silicon dangling bond back-bonded to three silicon atoms near the interface of HfSiO₄ with Si(001), 0.6 Å into the Si from interface 1, the upper (001) face of Si against HfSiO4, total charge 0, reaction: Si• + HF → Si-F + H by HISS (remark: one path at one site in one model; the released atom ends up bonded, not free; the climb out of an intermediate well exceeds this barrier; more than one step, with one saddle converged; not checked against measurements) => E_a,rev 0.55 eV
4H-carborundum [P6₃mc, no. 186], Cl–H complex (Cl_{C}–Hᵢ), at the h site of C, total magnetic moment 0 μ_B for q = 0 and 1 μ_B for q = -1 by HSE06 + one-dimensional multiphonon theory (remark: a lower electronic state was found; the carrier changes its orbital on the way; depends on the cell's size; such values missed their lab check badly, and real capture can be far faster) => direct multiphonon-emission cross section for conduction-band electron capture at room temperature, q = 0 1.4e-16 cm², direct multiphonon-emission cross section for conduction-band electron capture at 150 K, q = 0 8.2e-17 cm², direct multiphonon-emission cross section for conduction-band electron capture at 450 K, q = 0 2.1e-16 cm², direct multiphonon rate coefficient for electron capture at room temperature into the defect with initial charge q = 0 2.8e-09 cm³/s, activation energy of the electron capture cross-section near 300 K, charge state 0 0.03 eV
cyclopentadienyl (Cp) adlayer on Si/Ti-terminated Ti₅Si₃(0001), 1.44 nm² surface supercell by rev-vdW-DF2 (remark: the surface itself rearranges; a forced packing, past saturation) => work function at a coverage of 4.9 per nm² 4.61 eV, mean atoms-in-molecules (Bader) net charge per adsorbate at 4.9 per square nanometre -0.60 e
aqueous conversion of [Ta(C6H5O3)(OH)4] (distorted octahedral, singlet, ligand bound by 1 carbonyl O and 1 phenolic O) to [TaO(C6H5O3)(OH)2] (square pyramidal, singlet, ligand bound by 1 carbonyl O and 1 phenolic O), balanced by liquid water; ligand, in any protonation state: maltolate by PBE0-D3(BJ)/SMD//B3LYP-D4 with no outer waters (remark: not checked against measurements) => standard Gibbs energy change at 25 °C 10.4 kJ mol⁻¹